Computed values

With DFT-PBE, we obtain for an AuLiSn(11$\bar{2}$0) slab [P6$_{3}$/mmc] (7.1 Å film) a calculated band-gap energy of 0.00 eV. Calculations on a sheet of FeCl2 [R-3m] (3 layers) with DFT-PBE yield a DOS within ~0.2 eV of E$_{F}$ of 0.847 states/eV per atom, a DOS spin polarization near E$_{F}$ of -100 % and a largest single-site spin moment (m$_{max}$) of 3.409 Bohr magnetons. Calculations on a neutral vacancy on the sulfur sublattice (VS) in MoS$_{2}$Te$_{2}$W [P$\bar{6}$m2] (24-atom cell) with rev-vdW-DF2 (remark: doubtful: the moment doesn't fit the electron count, so bands are partly filled on this k-mesh) yield a M$_{tot}$ per cell of 0.585 Bohr magnetons and a largest single-site spin moment (m$_{max}$) of 0.174 Bohr magnetons. When SiO2 (quartz, P3121) is measured, the band gap is 9.0 eV (approximate). Calculations on SiO2 [C2] with DFT-PBE yield a calculated maximum bandgap in the neighbourhood of the Fermi energy of 5.649 eV and a calculated energy gap between occupied and unoccupied states of 5.649 eV. Calculations on a substitutional iodine impurity at the tellurium site (ITe) (site 2 of 4) in Cd$_{5}$STe$_{4}$ [Cm] (1 in 12) with WC (remark: doubtful) yield a M$_{tot}$ per cell of 0.148 Bohr magnetons and a largest single-site spin moment (m$_{max}$) of 0.015 Bohr magnetons. With DFT-PBE, we obtain for a CuNi$_{2}$(100) slab [I4/mmm] (4.9 Å film) a magnetic moment of 0.39 μ_B/atom. Calculations on the (010) surface of Rh2Sn [Pnma] (4.2 Å film) with SevenNet-l3i5 (machine-learned potential) yield a surface energy of 1.29 J m⁻². With DFT-PBEsol, we obtain for a substitutional antimony impurity at the germanium site (SbGe) (next to 1 Ge and 3 Si) in Ge$_{4}$SiSn$_{3}$ [P3m1] (6.25% Sb) (remark: doubtful) a M$_{tot}$ per cell of 0.296 Bohr magnetons and a largest single-site spin moment (m$_{max}$) of 0.012 Bohr magnetons. As measured, O3Sc2 (cubic, Ia-3) has a density of 3860 kg/m³. With DFT-PBEsol, we obtain for A-type O$_{3}$Sc$_{2}$ an a-axis length of 3.355 Å, a length of lattice vector c of 5.544 Å, a mass density of 4.238 g cm⁻³, an average distance from each atom to its closest neighbor of 2.092 Å and a minimum interatomic distance of 2.021 Å. Calculations on Sb substituting for Ge in SnGe [P-3m1] (1 in 18) with MACE-MPA-0 (machine-learned potential) yield a substitution energy of -0.02 eV. With PBE+D3(BJ), we obtain for trigonal ordered MoS0.5Se0.5Te [P3m1, no. 156] an a-axis length of 3.351 Å and a length of lattice vector c of 12.97 Å. In the lab, O2Zr (phase not stated) shows an electron affinity of 2.07 eV. With RPBE, we obtain for an anatase-type O$_{2}$Zr(110) slab (4.2 Å film) a conduction band minimum below the vacuum level of 2.36 eV. In experiments on O2Ti (anatase, I41/amd), the ionisation energy is 7.3 eV (valence band maximum relative to vacuum). With DFT-PBE, we obtain for the (100) surface plane of O$_{2}$Ti (anatase) (5.7 Å film) an ionization potential of 6.90 eV. With DFT-PBEsol, we obtain for a neutral vacancy on the lead sublattice (VPb) in rock-salt PbTe (32-atom cell) (remark: doubtful: the moment doesn't fit the electron count, so bands are partly filled on this k-mesh) a M$_{tot}$ per cell of 0.963 Bohr magnetons and a largest single-site spin moment (m$_{max}$) of 0.053 Bohr magnetons. Calculations on Al$_{2}$BiNi$_{4}$Sb [Pm] with WC yield a DOS within ~0.4 eV of E$_{F}$ of 0.417 states/eV per atom. Calculations on Ge$_{3}$SiSn$_{2}$ [Cm] with PET-OMat-S (machine-learned potential) yield a lowest zone-center optical phonon frequency (negative if imaginary) of 60.58 cm-1.